r²SCAN+U run on MnScPaO₆ (space group No. 149) finished: nearest neighbours (Mn–O) = 1.91 Å, nearest neighbours (Sc–O) = 2.08 Å, nearest neighbours (Pa–O) = 2.19 Å
DFT (r2SCAN) run on ScNbAs (space group No. 62) finished: nearest neighbours (Nb–As) = 2.64 Å, nearest neighbours (Sc–As) = 2.79 Å